1. ZnSnO3 (R32): DFT-PBEsol (remark: doubtful) average ε∞ 4.912, average lattice thermal conductivity at 300 K 5.825 W m-1 K-1, lattice thermal conductivity perpendicular to the c axis at 300 K 5.513 W m-1 K-1, κL,c(300 K) 6.451 W m-1 K-1, average κL at 300 K (isotopically pure) 5.885 W m-1 K-1, direction-averaged n(0) 2.216
2. triclinic Y2Cl2I3Br (P1, triclinic): HLE16 average ε∞ 3.029, direction-averaged n(0) 1.740
3. orthorhombic AlCd2NO2 (Cmc2_1, orthorhombic): r2SCAN+D3(BJ) (remark: doubtful) average ε∞ 4.845, direction-averaged n(0) 2.201
4. monoclinic GaCd2NaSeS3 (Cm, monoclinic): DFT-r2SCAN average ε∞ 5.043, direction-averaged n(0) 2.246
5. rhombohedral AuSiAs (R3m, rhombohedral), +3% uniaxial strain along [11-20], other dimensions held: DFT-PBEsol (remark: doubtful) average ε∞ 13.12, direction-averaged n(0) 3.623
6. Mg2Zn3O5 (R3m): r2SCAN+D3(BJ) average ε∞ 3.636, direction-averaged n(0) 1.907
7. orthorhombic GaInRb2H4 (Amm2, orthorhombic), on the lattice of K2InGaH4: DFT-r2SCAN (remark: doubtful: two programs disagree under PBEsol) average ε∞ 5.315, direction-averaged n(0) 2.305
8. trigonal Zn5CaS4Se2 (P3m1, trigonal): DFT-r2SCAN average ε∞ 5.399, direction-averaged n(0) 2.324
9. orthorhombic K4CsClI4 (Immm, orthorhombic): DFT-PBEsol average ε∞ 2.875, direction-averaged n(0) 1.696
10. KLaSn2O6 (C2/m): DFT-PBEsol average ε∞ 3.463, direction-averaged n(0) 1.861
11. rhombohedral GaNbCl6 (R-3, rhombohedral): DFT-PBEsol (remark: doubtful) average ε∞ 7.018, direction-averaged n(0) 2.649
12. trigonal K4SeSO6 (P3m1, trigonal): DFT (LDA) average ε∞ 2.603, direction-averaged n(0) 1.613, refractive index difference ne − no -0.042
13. tetragonal CdZn2BeSe4 (P-42m, tetragonal): PBEsol+U average ε∞ 6.962, direction-averaged n(0) 2.639
14. rhombohedral SnMgBr6 (R-3, rhombohedral), +3% biaxial strain in the (0001) plane: DFT-PBEsol (remark: doubtful) average ε∞ 5.164, direction-averaged n(0) 2.272
15. BaTe (Pm-3m), -1% biaxial strain in the (001) plane: DFT-PBEsol (remark: doubtful) average ε∞ 9.581, direction-averaged n(0) 3.095; vs expt.: unstrained BaTe (Fm-3m): refractive index 2.52 (at 535 nm); unstrained BaTe (rock-salt, Fm-3m): electronic permittivity 5.66
16. monoclinic Sr5BaO2S4 (Cm, monoclinic): DFT-PBEsol average ε∞ 4.769, direction-averaged n(0) 2.184